First-principles data

Compound, Symmetry, Case, Functional, Remark, Formation energy [eV]
Y3Pt2Au3, P31m, "neutral interstitial Au, 24-atom cell, from the pure elements", OFR2, doubtful: it includes the strain energy of another functional's geometry, -0.30
NiCu2Si, I-4m2, "neutral missing Cu atom (site 2 of 2), 32-atom cell, from the pure elements", r2SCAN, -, 0.59
ordered ZnS0.125Se0.875, P3m1, "neutral missing Zn atom (site 3 of 8), 48-atom cell, from the pure elements", HSE06, doubtful: it includes the strain energy of another functional's geometry, 4.38
RbK2I3, P-3m1, "neutral Rb-on-K antisite, 24-atom cell, from the pure elements", r2SCAN, -, -0.02
ordered Ga0.75Al0.25Sb, P-4m2, "neutral interstitial Ga, 32-atom cell, from the pure elements", r2SCAN+D4, -, 2.16
CsGdMnSe3, Cmcm, "neutral missing Cs atom, 36-atom cell, from the pure elements", MACE-MPA-0 (machine-learned potential), not the ground state, 2.44
Al4HfZr2C6, R3m, "neutral C vacancy (site 4 of 6), 52-atom cell, from the pure elements", r2SCAN, -, 2.01
Ba3Sc2O7, I4/mmm, "neutral Ba vacancy (12-fold site), 24-atom cell, from the pure elements", MACE-MPA-0 (machine-learned potential), -, 8.19
ordered Zr2Ga0.5Al0.5, P4/mcc, "neutral missing Ga atom, 24-atom cell, from the pure elements", r2SCAN, -, 2.71
WCoNi2, I-4m2, "neutral Ni-on-W antisite, 32-atom cell, from the pure elements", AM05, doubtful: it includes the strain energy of another functional's geometry, 0.99
La2Pt4InSi3, P-4m2, "neutral In antisite on the Pt site (site 2 of 3), 30-atom cell, from the pure elements", HSE06, doubtful: it includes the strain energy of another functional's geometry, 1.68
CaI2, R-3m, "neutral interstitial Ca, 36-atom cell, I-rich", r2SCAN+D3(BJ), -, 7.72
ZnSnSi2O7, C2/c, "neutral interstitial Sn, 44-atom cell, from the pure elements", PBEsol, -, 3.92
Y2PdGa7, P-4m2, "neutral missing Y atom, 30-atom cell, from the pure elements", PBEsol, -, 2.93
Y5Rh2Pd, Fmmm, "neutral Rh antisite on the Y site (9-fold site), 32-atom cell, from the pure elements", HSE06, doubtful: it includes the strain energy of another functional's geometry, 0.22
K2NaInAs2, C2/c, "neutral In antisite on the K site, 24-atom cell, from the pure elements", LDA, doubtful: it includes the strain energy of another functional's geometry, 1.48